With HSE06, we obtain for Sb_ad on free-standing ML 2H-MoSe2 (remark: such sites, shapes and spins missed their lab check) a height of the Sb atom above the sheet's outer atomic plane (charge 0) of 3.40 Å, a Bader charge of the Sb atom (charge 0) of 0.04 e, a net spin moment (charge -1) of 0.0 μB, a distance from the Sb atom to its nearest neighbour, Se (charge -1) of 2.45 Å, a height of the Sb atom above the sheet's outer atomic plane (charge -1) of 2.44 Å and a Bader charge of the Sb atom (charge -1) of -0.09 e.